LDA predicts that monoclinic Li3BN2 (space group C2/m, no. 12) has a magnetic moment per atom of 0.0 Bohr magnetons per atom.
r2SCAN+rVV10 gives trigonal NaRbSeO3 (space group P-3m1, no. 164) a magnetic moment per atom of 0.0 Bohr magnetons per atom.